Rh2Ti4S9 (P-3c1) / r2SCAN / shortest Rh–S distance: 2.39 angstrom / shortest Ti–S distance: 2.41 angstrom
Cu3Au-type InMg3 / r2SCAN / single-crystal elastic constant C11: 76.3 GPa / single-crystal elastic constant C12: 28.8 GPa / single-crystal elastic constant C44: 23.7 GPa
IrFe5 (Cmmm) / r2SCAN / Fe 3d orbital occupancy per atom: 6.7 / band center ε_3d − EF of occupied Fe states: -2.50 eV / Ir 5d orbital occupancy per atom: 8.1 / band center ε_5d − EF of occupied Ir states: -3.29 eV
In2Ag2Sc2La (R-3m) / r2SCAN / absorptive part ε2 of the interband dielectric function averaged from 800 to 2500 nm: 29
V2MoRu3 (P4/mmm) / r2SCAN / interband ε2 at 0.5 eV: 83 / interband ε2 at 0.75 eV: 67 / interband ε2 at 1 eV: 62 / interband ε2 at 1.25 eV: 55 / interband ε2 at 1.5 eV: 46 / interband ε2 at 2 eV: 41
ordered Hg0.5Zn0.5S (Pmc2_1) / r2SCAN / energy spacing of the two uppermost valence bands: 0.04 eV
UCr2Li3S6 (C2/m) / r2SCAN / μ_Cr: 3.07 μ_B / μ_U: 2.16 μ_B
Cu9ZrSc2 (R-3m) / r2SCAN / shear modulus: 46.2 GPa / modulus of elasticity in tension: 124 GPa / Poisson's ratio σ: 0.35 / volumetric mass density: 7.38 g/cm3 / K: 134 GPa / universal elastic anisotropy (AU): 0.12
Bi2Sn2Au3 (C2/m) / r²SCAN+rVV10 / spectral width of the hyperbolic regime: 0.00 eV / absorptive part ε2 of the interband dielectric function averaged from 800 to 2500 nm: 46
ZnRuBaP (P4/nmm) / r2SCAN / volume: 23.9 Å^3/atom
Co4DyB (P6/mmm) / r2SCAN / shortest Co–B distance: 2.04 angstrom / nearest-neighbour Co–Co distance: 2.41 angstrom / shortest Dy–B distance: 2.89 angstrom / shortest Dy–Co distance: 2.89 angstrom
AlIrRhFe (F-43m) / r2SCAN / shear modulus: 86.2 GPa / modulus of elasticity in tension: 230 GPa / Poisson's ratio σ: 0.33 / volumetric mass density: 11.7 g/cm3 / K: 229 GPa / universal elastic anisotropy (AU): 2.1